Simulation summary

PBEsol run on indium aluminum nitride InAl2N3 [Imm2], +3.6% biaxial strain in the (001) plane finished: cell volume per atom = 12.2 A^3/atom
r²SCAN+SOC run on MoNb3C2N2 [P3m1] finished: cell volume per atom = 10.9 A^3/atom
r2SCAN run on intermetallic TiNi4 [I4/m] finished: cell parameter a = 5.639 Å, c-axis length = 3.550 Å, D_calc = 8.315 g cm⁻³, mean nearest-neighbour (NN) spacing = 2.453 Å, average distance from Ni to its 12 nearest neighbors = 2.515 Å
LDA run on Ca2SnSe2S [Imm2] finished: energy of mixing ΔE_mix (reference states: Ca2SnS3 and Ca2SnSe3, both in space group Immm) = 7.811 meV atom⁻¹
r2SCAN run on K4InI3Br2 [C2/m], +2% uniaxial strain along [010] finished: cell parameter a = 15.36 Å, unit cell dimension b = 7.042 Å, c-axis length = 10.87 Å, D_calc = 3.232 g cm⁻³, mean nearest-neighbour (NN) spacing = 3.359 Å, minimum distance from In to its nearest neighbors = 3.445 Å
PBEsol run on Nb [Fd-3m] finished: bulk modulus = 183 GPa; vs measured: Nb (bcc, Im-3m): bulk modulus = 170.3 GPa (polycrystal, 298 K)
r2SCAN run on Hf2SnTe3H6 [Cm] (remark: without LO-TO splitting) finished: highest phonon wavenumber at q = 0 (without LO–TO splitting) = 1226 1/cm
PBEsol run on LiTlZrF6 [P312] finished: lowest ω_opt(Γ) (< 0 if imaginary) = 48.11 1/cm, ⟨ε∞⟩ = 2.392, zero-frequency electronic refractive index (directional average) = 1.546, birefringence (ne − no) = 0.026
r2SCAN run on Ag2TlPBr6 [R-3] (remark: doubtful) finished: conduction-band effective mass = 0.65 m_0
r2SCAN run on calcium tin telluride Ca2SnTe3 [P-3m1] (remark: doubtful) finished: conduction-band effective mass = 0.26 m_0
PBEsol run on KRbH2I4 [I422] finished: E_form = -0.92 eV per atom
PBEsol run on In3GaN2SbP [Cm] (remark: without LO-TO splitting) finished: highest phonon wavenumber at q = 0 (without LO–TO splitting) = 529 1/cm